Simulation summary

With LAK + defect scattering theory, we obtain for substitutional copper on the aluminum site (Cu_Al) in cubic Mo3Al in Pm-3n (remark: not checked against measurements) a residual resistivity increase per at.% of defects, dilute limit of 6.28 μΩ cm per at.%.
With r2SCAN+rVV10, we obtain for a loss peak (mostly the O-H stretch of OH bonded to Si; the higher in wavenumber of 2 such) in the infrared difference spectrum (after less before, reacting groups only, field normal to the surface, 20 cm-1 line width) of the step O-H* + Si(nPr)Cl3 → O-Si(nPr)Cl2* + HCl on amorphous SiO2 surface model (OH coverage = 4.1 nm⁻²) (cell area 1.5 nm²) (remark: such values missed their lab check in r2SCAN+rVV10; one small patch, and a learned potential made the glass; the product may have lower forms) a harmonic normal-mode frequency of 3861 1/cm.
With RPBE//rev-vdW-DF2, we obtain for NO(ads) on CoSi2(110) with Co/Si termination (remark: the same calculation in rev-vdW-DF2 missed its lab check on binding energies) a G_ads (harmonic), 10 Pa, 200 °C of -0.59 eV, a G_ads (harmonic), 10 Pa, 300 °C of -0.35 eV and a G_ads (harmonic), 10 Pa, 400 °C of -0.12 eV.
Calculations on a shorted capacitor of polar (Pca21) HfO2 (001) between Si-ended CoSi2(001) electrodes (8 cation planes thick, fluorite-type CoSi2 strained to fit the film, abrupt single-domain model, polarization counted from cubic fluorite, planes counted from the interface that the polarization points away from) with r2SCAN+rVV10 (remark: not checked against measurements; the electrode is strained by up to 5.6%) yield a layer-resolved density of states at E_F for cation layer 1 of 0.065 per eV per cation, a layer-resolved density of states at E_F for cation layer 2 of 0.0057 per eV per cation, a layer-resolved density of states at E_F for cation layer 3 of 0.00020 per eV per cation, a layer-resolved density of states at E_F for cation layer 4 of 1.2e-05 per eV per cation, a layer-resolved density of states at E_F for cation layer 5 of 3e-05 per eV per cation and a layer-resolved density of states at E_F for cation layer 6 of 0.00042 per eV per cation.
With RPBE//rev-vdW-DF2, we obtain for the reaction CH2NH* → CH2N* + H* on Al-terminated θ-CuAl2(001) (remark: not checked against measurements) a ΔE_rxn (species adsorbed separately) of 0.55 eV.
Calculations on an In atom (with a share of the trapped electrons; neighbours O at 2.11, 2.15 and 2.20 Å; nearest metal In at 2.80 Å; 2.22 Å from the defect) at an O vacancy holding one H (charge -1; as H on metal; the missing O was bonded to 2 In and 2 Ga; nearest metals Ga at 2.0 Å, In at 2.1 Å, In at 2.2 Å, Ga at 2.2 Å and In at 3.5 Å) in amorphous InGaZnO_x (In/Ga/Zn molar ratio 3/2/1) with DFT (r2SCAN) (remark: such values missed their lab check, which had only other elements; a learned potential made the glass; metals trap two of the electrons, and in HSE06 such forms are almost never as stable as charge +1) yield a ¹¹⁵In quadrupolar coupling constant C_Q of -378 MHz and an asymmetry parameter η of the electric field gradient tensor of 0.07.
Calculations on the etch step *ZnF2 + HF(g) → *ZnF2-F + H (on 1 O) (HF splitting its H-F bond) on fluorinated (10-10)-oriented wurtzite ZnO, fluorine areal density 11.9×10¹⁴ cm⁻² (1.34 nm² surface cell) with rev-vdW-DF2//r2SCAN+rVV10 (remark: not checked against measurements; an adsorbed atom ends beneath the surface; other bonds change too; the surface is metastable, as it has a lower form) yield a relative energy of the most energetically favourable product found for the same dissociation (separated reactants taken as zero, bonding possibly unlike that in the equation) of -0.81 eV.
With PBE0-D3(BJ)//ωB97X-D3(BJ), we obtain for the gas-phase dissociative ionization e⁻ + pyrazine → C4H3N2 (SMILES [c]1cnccn1) + H⁺ + 2 e⁻ an E_th (thermochemical, 0 K) of 18.08 eV.